First-principles data

At the r²SCAN+rVV10//rev-vdW-DF2 level, the reaction Ru(C2H5)Cp(CO)2* + O* → Ru(CH3CH)Cp(CO)2* + OH* on Ru(0001) precovered with 5.0 O per nm² (1.59 nm² cell) (remark: the same calculation in rev-vdW-DF2 missed its lab check on clean surfaces' barriers) shows an activation energy Ea (reference: reactants adsorbed separately) of 1.16 eV.
According to r²SCAN+rVV10//rev-vdW-DF2, the reaction MoCl4* + Zn* → MoCl3* + ZnCl* on Mo(110) (remark: the same calculation in rev-vdW-DF2 missed its lab check; only an estimate, as no saddle converged; the top lies below the separated reactants or products) has an activation energy Ea (reference: reactants adsorbed separately) of 0.85 eV.